DFT results

ωB97M-V/SMD//B3LYP-D4 gives the aqueous cleavage of the Si-O bond of SiF3-OSiH3 (a cluster model of SiO2) by water (helped by NH3) (3 further explicit waters, etchant at 1 mol/L, associative path) (remark: this method missed its lab check) an electronic energy of the fourth transition state relative to the separated reactants (3 H transfers) of -54.5 kJ/mol, an electronic energy of the fourth intermediate relative to the separated reactants (adduct) of -79.2 kJ/mol, an electronic energy of the fifth transition state relative to the separated reactants (Si-O breaks) of -75.8 kJ/mol and an electronic energy of the product complex relative to the separated reactants of -108.2 kJ/mol. RPBE on r²SCAN geometries predicts that the midpoint of the γ-line for 1/3[1-100] displacement on (0001) in titanium (Ti) (space group P6$_{3}$/mmc) (short supercell) (remark: not checked against measurements) has a generalized stacking fault energy of 351 mJ/m². r²SCAN on r²SCAN+rVV10 geometries gives one Xe atom in borophosphosilicate glass (BPSG) with 3 B and 2 P atoms per 14 Si atoms (Si$_{28}$B$_{6}$P$_{4}$O$_{75}$ cell) (min.-energy site, 1 cell, d(center–nearest atom) = 2.86 Å in pristine glass, min. contact d(Xe···O) = 3.22 Å) (remark: not checked against measurements; the glass is a bond-switching model) a solution energy (from the free gas, negative if bound) of 0.37 eV. ωB97X-D3(BJ) gives gaseous IrO2(OH) (name: hydroxodioxoiridium) a Hirshfeld charge on the Ir atom of 0.57 e, a Hirshfeld charge on each lone O on the central Ir of -0.23 e and a Hirshfeld charge on the hydroxo ligand of -0.10 e. r²SCAN predicts that a Zn atom (bonded to 4 O; 2.43 Å from the defect) at interstitial H (charge -1; as a hydroxyl; nearest metals Zn at 2.4 Å, Zn at 2.4 Å, In at 2.6 Å, In at 2.7 Å and In at 2.9 Å) in amorphous phase of In-Ga-Zn-O with 3:1:2 cation stoichiometry (remark: such values missed their lab check; a learned potential made the glass; the structure isn't a minimum in HSE06; it may ionize in a larger cell; metals trap two of the electrons, and in HSE06 such forms are almost never as stable as charge +1; includes a lasting rearrangement of the glass) has a quadrupole coupling C_Q of ⁶⁷Zn of 27.1 MHz and a field-gradient asymmetry η of 0.43. DD-r²SCAN gives B$_{\mathrm{Si}}$–In$_{\mathrm{Si}}$ in diamond cubic elemental silicon (lowest-energy configuration for each charge state) a relaxation volume (charge -1, Fermi level at the valence band top) of -4.8 Å³, a relaxation volume (charge -1, Fermi level at the conduction band bottom) of -2.0 Å³, a slope of the formation energy with tensile biaxial strain in the (001) plane (charge -1, Fermi level at the valence band top) of 37 meV/%, a slope of the formation energy with tensile strain under uniaxial stress along [110] (charge -1, Fermi level at the valence band top, minimum over orientations) of 1 meV/% and a slope of the formation energy with tensile strain under uniaxial stress along [110] (charge -1, Fermi level at the valence band top, maximum over orientations) of 34 meV/%. r²SCAN gives antimony on the ruthenium sublattice at the γ$_{us}$ configuration for (10-10) slip by 1/3[-12-10] in elemental ruthenium (Ru) (space group P6$_{3}$/mmc) (remark: not checked against measurements) a segregation energy (on the site nearest the fault plane, negative if bound) of -0.770 eV and a segregation energy (on the lowest site near the fault, negative if bound) of -0.808 eV. ωB97X-D3(BJ) gives gas-phase silyl group transfer between ScCl$_{3}$ and Si$_{2}$H$_{6}$ producing Sc(SiH$_{3}$)Cl$_{2}$ and SiH$_{3}$Cl a reaction entropy at 298 K and 1 bar of 22.4 J/(mol K) and a zero-point contribution to the reaction enthalpy of -1.2 kJ/mol. r²SCAN predicts that an O atom (bonded to 4 In; 2.60 Å from the defect) at interstitial H (charge -1; as a hydroxyl; nearest metals Ga at 2.3 Å, In at 2.6 Å, In at 2.7 Å, Ga at 2.7 Å and In at 2.9 Å) in amorphous In-Ga-Zn oxide (In:Ga:Zn = 2:2:1) (remark: such values missed their lab check; a learned potential made the glass; the structure isn't a minimum in HSE06; metals trap two of the electrons, and in HSE06 such forms are almost never as stable as charge +1) has a quadrupole coupling C_Q of ¹⁷O of 1.58 MHz and a field-gradient asymmetry η of 0.32. r²SCAN predicts that an O atom (bonded to 2 Ga and 1 Zn; to 1 In, 1 Ga and 1 Zn without the defect; 1.89 Å from the defect) at an O vacancy (charge +2; the missing O was bonded to 2 Ga and 1 Zn; nearest metals Ga at 2.2 Å, Zn at 2.3 Å, Ga at 2.6 Å, Zn at 3.0 Å and Ga at 3.3 Å) in reduced-density amorphous InGaZnO$_{4}$ (ρ = 5.24 g cm⁻³) (remark: not checked against measurements; a learned potential made the glass; the structure isn't a minimum in HSE06; includes a lasting rearrangement of the glass; without the cell's charged background, about 0.2 eV higher per unit of positive charge; with the core hole its sign may differ) has an initial-state O 1s binding-energy shift (relative to its element's mean in the defect-free film) of 0.07 eV and an initial-state O 1s binding-energy shift (relative to the same atom without the defect) of 0.57 eV. r²SCAN+rVV10 gives one HCl molecule in a-SiC:H with 42 at.% H (modeled as Si$_{40}$C$_{44}$H$_{60}$) (lowest-energy solute site in one amorphous cell, centred 2.93 Å from the nearest atom of the solute-free host, minimum solute–host separation r(H–H) = 1.77 Å) (remark: not checked against measurements; the glass is a bond-switching model; for the intact gas, which may also react with the glass) a solution energy (from the free gas, negative if bound) of -0.53 eV and a zero-point correction to the solution energy of 0.03 eV. LAK on r²SCAN geometries predicts that an O atom (neighbours Ga at 1.86 Å (which has 3 O), Ga at 1.87 Å (4 O), Ga at 1.88 Å (4 O); 3.07 Å from the defect) at an O vacancy (charge +1; the missing O was bonded to 2 Ga and 1 Zn; nearest metals Ga at 1.6 Å, Zn at 1.9 Å, Ga at 2.5 Å, Ga at 3.0 Å and In at 3.5 Å) in amorphous In-Ga-Zn oxide (In:Ga:Zn = 1:3:2) (remark: not checked against measurements; a learned potential made the glass; it may ionize in a larger cell; this form is never the stable one in HSE06) has an isotropic ¹⁷O hyperfine coupling of -73.7 MHz, a principal ¹⁷O hyperfine value (smallest in size) of -65.6 MHz, a principal ¹⁷O hyperfine value (middle in size) of -65.8 MHz and a principal ¹⁷O hyperfine value (largest in size) of -89.7 MHz. DD-RSH-CAM predicts that Cl$_{\mathrm{C}}$ in 3C-carborundum has a zero phonon line (hole capture at charge +2) of 1.48 eV, a relaxation energy (hole capture at charge +2) of 0.12 eV, an emission peak if radiative (hole capture at charge +2) of 1.36 eV and an emission width at 300 K (hole capture at charge +2) of 0.18 eV. r²SCAN+rVV10 predicts that the reaction Si-C + H2O → Si-OH + H-C of one molecule with one Si-C bond in hydrogenated amorphous silicon carbonitride (a-SiCN:H, 21 at.% H, Si$_{46}$N$_{32}$C$_{26}$H$_{28}$ cell) (single representative site, bond length 2.08 Å, nearest neighbors 1 H, 1 N and 2 C for the attacked Si and 1 H and 3 Si for the leaving C, whose other bonds lie at 93°, 120° and 138° to the breaking bond) (remark: this method missed its lab check on reaction energies; the glass is a bond-switching model; other bonds change too; this glass's gap and easiest reactions may be those of defects) has a reaction energy (from the free gas and the empty glass, negative if favourable) of -1.11 eV. RPBE//rev-vdW-DF2 gives the reaction Mo((CH3)3CN)2(N(CH3)2)* → Mo((CH3)3CN)(N(CH3)2)* + (CH3)3CN* on Si-terminated tetragonal MoSi2(112) (remark: this method puts whole depositions too far uphill) a reaction energy (each species adsorbed separately) of -0.83 eV. r²SCAN+rVV10 predicts that a lone rhodium adatom at an A step on Rh(111) whose edge has magnesium in every second site (remark: this method missed its lab check on barriers; the adatom is metastable, as it's lower once it enters or rearranges the surface; the slab's magnetism may be an artefact; the added element's arrangement is assumed) has a hopping barrier on the upper terrace of 0.237 eV, a hopping barrier along the step's foot of 0.825 eV, a Ehrlich-Schwoebel barrier by a hop (descent saddle less terrace saddle) of 0.873 eV and a Ehrlich-Schwoebel barrier by exchange (descent saddle less terrace saddle) of -0.060 eV.